Simulation summary

At the ωB97M(2) with measured sublimation enthalpies level, the reaction Ir(CH2CHCHCH2)Cp(g) + 9 NH3(g) → Ir(s) + 9 HCN(g) + 29/2 H2(g) (remark: the same calculation in ωB97M-V missed its lab check) shows a reaction enthalpy at 298 K of 14.97 eV.
At the r2SCAN+rVV10 level, a single Ne atom on a freestanding h-BN monolayer with one N vacancy (the relaxed defect's two sides differ, and one is called the upper, in its physisorption well on the upper side) shows a net spin moment of 1 μB.
At the HSE06-D3(BJ)//r2SCAN+rVV10 with a ωB97M-V cluster correction level, the reaction O-H* + GeCl4 → O-GeCl3* + HCl (first ligand exchange) on OH-terminated α-cristobalite SiO2(101) with 4.9 OH nm⁻² as single silanols (1.63 nm² cell) (remark: r2SCAN+rVV10 missed its lab check on barriers; a higher saddle may lie on the way) shows an activation barrier (from the adsorbed state) of 0.84 eV, a transition-state energy (relative to the separated reactants) of 0.34 eV, a reverse barrier (from the adsorbed products) of 0.90 eV and an overall barrier (largest rise from any state to a later one, desorption included) of 0.84 eV.
At the RPBE//rev-vdW-DF2 level, Ru(EtCp)(dmpd) adsorbed on Ru(0001) precovered with 1.3 dmpd per nm² (1.59 nm² cell, dmpd: 2,4-dimethylpentadienyl) (remark: the same calculation in rev-vdW-DF2 missed its lab check on clean surfaces; it binds differently on the clean surface) shows a change in adsorption energy from the clean surface (positive if weaker) of 0.31 eV.
According to r2SCAN+rVV10//rev-vdW-DF2, the reaction C2* → 2 C* on Ni/Si-terminated NiSi(111) (remark: the same calculation in rev-vdW-DF2 missed its lab check) has an activation barrier from the adsorbed reactant of 2.13 eV.
According to LAK on r2SCAN geometries, an H atom (of a hydroxyl; nearest O at 0.977 and 2.22 Å; its O has In at 2.23 Å (which has 5 O), In at 2.31 Å (6 O), In at 2.34 Å (3 O)) at interstitial H (charge -1; as a hydroxyl; nearest metals In at 2.5 Å, In at 2.5 Å, In at 2.6 Å, Zn at 2.9 Å and Ga at 3.1 Å) in InGaZnO4 with an amorphous structure (remark: such values missed their lab check, which had only other elements; a learned potential made the glass; metals trap two of the electrons, and in HSE06 such forms are almost never as stable as charge +1; includes a lasting rearrangement of the glass) has a quadrupole coupling C_Q of ²H of 0.264 MHz and a field-gradient asymmetry η of 0.01.
At the RPBE//r2SCAN+rVV10 level, the reaction Ti(hfac)4* + 4 H* (on O) → Ti vacancy holding 4 H + Ti(hfac)4(g) at a top Ti atom (originally bonded to 5 O) on bare rutile TiO2(110) (1.15 nm² cell) (remark: not checked against measurements; crowded by its periodic images; sensitive to the slab's thickness) shows a desorption energy of the etch product of -3.15 eV.
According to harmonic transition-state theory on rev-vdW-DF2, the reaction H2* → 2 H* on Si-terminated ZrSi2(021) (axes c < a < b) (remark: this method missed its lab check on barriers) has a log10 of the forward rate constant in s⁻¹ (200 °C) of 10.5, a log10 of the forward rate constant in s⁻¹ (300 °C) of 10.9, a log10 of the forward rate constant in s⁻¹ (400 °C) of 11.2, a log10 of the backward rate constant in s⁻¹ (300 °C, per site at unit coverages) of 2.4 and a log10 of the reaction probability per collision from the gas (300 °C) of -3.1.
At the r2SCAN+rVV10 level, a Pbcn Hf0.5Zr0.5O2 (100) slab in vacuum (6 cation layers) (indexed on a 4.9 × 5.7 × 5.2 Å cell, Hf and Zr in alternate planes, at -3% biaxial strain, bare) (remark: not checked against measurements; the film left that phase as it relaxed, and what it became depends on the search) shows a mean bond length in cation layer 1 (counted from the surface, mean of both faces) of 2.080 Å, a mean bond length in cation layer 2 (counted from the surface, mean of both faces) of 2.130 Å and a mean bond length in cation layer 3 (counted from the surface, mean of both faces) of 2.134 Å.
At the PBEsol level, the band of the symmetric C-H stretch of CH3 bonded to Si (2 modes per cell) at the reacting site after the step N-H* + SiMe3Cl → N-SiMe2Cl* + CH4 on β-Si3N4(0001) with 6.0 NH2/nm² and 6.0 NH/nm² (1.5 nm² cell) (remark: the product may have lower forms) shows a mean length of the stretching bonds of 1.104 Å.
According to PBEsol on rescaled r2SCAN geometries (VASP), F interstitial at the (111) CTB in Al (Fm-3m, No. 225) (remark: not checked against measurements) has a segregation energy (on the lowest site in the fault, negative if bound) of -0.027 eV.
According to r2SCAN-D4/SMD//B3LYP-D4, the Si-N cleavage reaction in the SiN_x wet etch by aqueous H2SO4 (model cluster Si(NH2)3-N(SiH3)2) (3 further explicit waters, etchant at 1 mol/L, its parts already together, associative path) (remark: this method missed its lab check; the change with temperature is unreliable; probably overstates the barrier, as another protonated group would leave first; ωB97M-V's Si-N barriers are far below those from measured etch rates) has a log10 of the Eyring rate per bond in s⁻¹ (80 °C, 1 mol/L of preassociated etchant) of 2.0 and a log10 of the Eyring rate per bond in s⁻¹ (160 °C, 1 mol/L of preassociated etchant) of 3.8.
At the HSE06 level, the H interstitial near the SiO2/Si(001) interface (model 2) (0.1 Å into the Si from interface 2, bonded to 2 Si at charge +1, bonded to 1 Si at charge -1) (remark: one site in one model; one charge is only metastable; this method missed its lab check) shows a vertical level above valence band of Si (charge -1 to 0) of 0.69 eV, a relaxation energy after the vertical transition (charge -1 to 0) of 0.48 eV and a mass-weighted displacement ΔQ between the charge states (0/-1) of 3.7 amu^½ Å.
According to HSE06 on r2SCAN+rVV10 geometries, anatase TiO2 with 2 La for Ti and 1 O vacancy in 8 formula units (lowest arrangement found, stress-free) (remark: the same calculation in r2SCAN+rVV10 missed its lab check; the rutile cell is probably only metastable; the rutile cell is partly reconstructed; the anatase cell is probably only metastable; the anatase cell is partly reconstructed; these methods wrongly put other TiO2 phases below rutile) has an energy relative to the rutile phase of -161.5 meV per formula unit.
According to r²SCAN, N on O's site in a stack of amorphous Ta2O5 between TiN(001) electrodes with 5.2 more O per nm² (9.9 Å from the electrode's outer plane at interface 1, in the amorphous Ta2O5, at a site bonded to 2 Ta, 8.6×10¹³ per cm²) (remark: one site in one model) has a charge state at the electrode's Fermi level of -1 e, a number of Bader electrons that the electrode gains from the defect of -0.29, a Bader charge of the N atom of -1.42 e and a length of the N atom's shortest bond, to Ta of 1.81 Å.
According to HSE06 on r2SCAN+rVV10 geometries, rock salt AlN with In on 41.7% of the cation sites (stress-free, one quasi-random Al28In20N48 cell) (remark: the same calculation in r2SCAN+rVV10 missed its lab check) has an energy relative to the wurtzite phase of 578.9 meV per formula unit.
At the r2SCAN ΔSCF on HSE06 geometries level, an O atom (bonded to 2 Ge at 1.79 to 1.80 Å with an angle of 135°; 0.8 Å into the Ge from the interface) in a stack of Ge(001)–GeO2 interface (remark: atoms' shifts narrowly missed their lab check; one small model of the interface; includes this model's interface dipole) shows a core-level O 1s binding-energy shift (relative to the mean line inside the amorphous GeO2) of -1.12 eV.
At the harmonic transition-state theory on r2SCAN+rVV10//rev-vdW-DF2 level, the reaction CH3OH(a) → CH2OH(a) + H(a) on Al-terminated γ-TiAl(110) (remark: the same calculation in rev-vdW-DF2 missed its lab check on barriers; the slab's lower magnetic state isn't used) shows a log10 of the forward rate constant in s⁻¹ (200 °C) of -4.5, a log10 of the forward rate constant in s⁻¹ (300 °C) of -1.7, a log10 of the forward rate constant in s⁻¹ (400 °C) of 0.3, a log10 of the backward rate constant in s⁻¹ (300 °C, per site at unit coverages) of -1.3 and a log10 of the reaction probability per collision from the gas (300 °C) of -11.0.
According to rev-vdW-DF2, cyclo[CH2CH2CH2CHCH]* on Ru/Si-terminated CsCl-type RuSi(110) (remark: this method missed its lab check) has an adsorption energy (negative if bound) of -1.06 eV and a formation energy (against CH4(g) and H2(g)) of 3.75 eV.
According to LAK on r2SCAN geometries, an O atom (neighbours Ga at 1.86 Å (which has 5 O), In at 2.08 Å (5 O), In at 2.13 Å (6 O), In at 2.48 Å (6 O); 2.78 Å from the defect) at an O vacancy holding two H (charge 0; as two H on metals; the missing O was bonded to 1 In and 2 Ga; nearest metals Ga at 1.8 Å, In at 2.1 Å, Ga at 2.9 Å, Ga at 3.0 Å and Ga at 3.3 Å) in amorphous InGaO_x (In/Ga = 1/1) (remark: such values missed their lab check; a learned potential made the glass; includes a lasting rearrangement of the glass) has a quadrupole coupling C_Q of ¹⁷O of 2.81 MHz and a field-gradient asymmetry η of 0.42.
At the transition-state theory on optB88-vdW//r2SCAN+rVV10 level, the reaction HfCp(NMe2)3 → C11H22HfN3* + H* (by C-H scission; HfCp(NMe2)3 = (cyclopentadienyl)tris(dimethylamido)hafnium) at a full inhibitor layer of butyl(dimethylamino)dimethylsilane (bound by SiMe2(nBu)(NMe2) → SiC8H20N* + ½ H2; 2.0 per nm²), less one molecule per cell, on clean W(110) surface (1.48 nm² cell, gas at 10 Pa) (remark: not checked against measurements; from a constrained structure, not a true saddle; the top may be a constrained point on the way into the layer; with estimated vibrations) shows a Arrhenius activation energy of the reaction from the adsorbed state (250 °C) of 0.27 eV, a log10 of the rate constant of the reaction from the adsorbed state in s⁻¹ (250 °C) of 9.5, a log10 of the reverse rate constant in s⁻¹ (250 °C) of 5.7 and a log10 of the reaction probability per collision (250 °C) of -2.3.
At the transition-state theory on rev-vdW-DF2//r2SCAN+rVV10 level, tetrakis(tert-butoxo)hafnium adsorbed on a full inhibitor layer of butanethiol (bound by BuSH → C4H9S* + ½ H2; 6.1 per nm²), less one molecule per cell, on clean Cu(111) surface (1.48 nm² cell, gas at 10 Pa) (remark: not checked against measurements; with estimated vibrations) shows a log10 of the equilibrium fractional coverage by the intact molecule, ignoring reactions (250 °C) of -10.8.
According to r²SCAN, Mo on Ru's site at the top of the slip by [001] on (110) in RuAl (Pm-3m) (remark: this method probably overstates the magnetism) has a Bader charge of Mo (on the site nearest the fault plane) of -0.45 e, a distance from Mo to its nearest atom (on the site nearest the fault plane) of 2.474 Å, a Bader charge of Mo (far from the fault) of -0.07 e and a distance from Mo to its nearest atom (far from the fault) of 2.604 Å.
At the CCSD(T)//ωB97X-D3(BJ) level, the gas-phase dissociative electron attachment e⁻ + Si(OH)(OEt) → Si(OH) + OEt⁻ (remark: not checked against measurements) shows a thermochemical threshold energy at 0 K of 3.20 eV.
According to r2SCAN + defect scattering theory, Al vacancy in Al2Y (Fd-3m) (remark: not checked against measurements) has a residual resistivity in the dilute limit of 25.9 μΩ cm per at.%.
At the r2SCAN+rVV10 on rev-vdW-DF2 geometries level, an ordered monolayer of the thiol C6H5F9S (R-SH → RS* + ½ H2, R = 1H,1H,2H,2H-perfluorohexyl) on bare Ag(111) surface (2.32 molecules per nm², 1 per cell) (remark: this kind of calculation missed its lab check; without the metal adatoms that real thiolates bind; such changes were mostly too negative) shows a change in work function on coating of 0.29 eV.
At the HSE06 on r2SCAN geometries level, an H atom (neighbours Zn at 1.74 Å (which has 3 O), In at 1.79 Å (4 O); nearest O at 2.54 and 2.85 Å) at an O vacancy holding one H (charge +1; as H on metal; the missing O was bonded to 2 In and 2 Zn; nearest metals In at 1.9 Å, Zn at 1.9 Å, In at 2.4 Å, Zn at 2.4 Å and Zn at 3.7 Å) in a-InGaZnO (In:Ga:Zn = 2:1:3) (remark: such values missed their lab check, which had only other elements; a learned potential made the glass) shows a quadrupole coupling C_Q of ²H of 0.063 MHz and a field-gradient asymmetry η of 0.34.
At the r2SCAN+rVV10 level, the reaction Hf* + 4 F* + 2 Zn(C2H5)2(g) → Hf vacancy + HfF2(C2H5)2(g) + 2 ZnF(C2H5)(g) at a top Hf atom (originally bonded to 6 F) on HfF4(100) facet (1.52 nm² cell) (remark: this method missed its lab check on which materials etch) shows an overall reaction energy per atom removed of 5.87 eV.
At the r2SCAN+rVV10 level, wurtzite-type GaN with scandium substituted on 41.7% of the cation sites ((0001) film at +1% biaxial strain, one quasi-random Ga28Sc20N48 cell, lowest unconstrained path found for polarization reversal in 48 formula units) (remark: not checked against measurements) shows a switching barrier of 69.8 meV per formula unit.
At the LDA level, the P21/c monoclinic phase of Hf0.5Zr0.5O2 with Y dopants at 6.25% of cation sites and charge-neutralizing O vacancies at 1.56% of sites (stress-free, one quasi-random Hf15Zr15Y2O63 cell) (remark: not checked against measurements) shows a mean optical permittivity of 5.04.
At the scalar-relativistic LDA level, an isolated pair of neutral Cl and Rb atoms (lowest electronic state found, relative to the separate atoms) (remark: not checked against measurements) shows an interaction energy (1.1 Å apart) of 83.55 eV, an interaction energy (1.2 Å apart) of 55.47 eV, an interaction energy (1.3 Å apart) of 37.66 eV, an interaction energy (1.4 Å apart) of 26.36 eV, an interaction energy (1.5 Å apart) of 18.27 eV and an interaction energy (1.6 Å apart) of 11.88 eV.
According to HSE06 (partly with r2SCAN force constants) + T-matrix and Boltzmann transport, an As-on-O substitution (As(O)) in bixbyite In2O3 (charge +1, As relaxed off the site, no free-carrier scattering, 1e20 defects/cm³, 300 K, relaxation-time approximation) (remark: the same calculation in r2SCAN missed its lab check on dopants that give free carriers; the defect's scattering is probably a little low) has a phonon frequency (below which 50% of the heat is carried) of 1.2 THz and a phonon mean free path (below which 50% of the heat is carried) of 180 nm.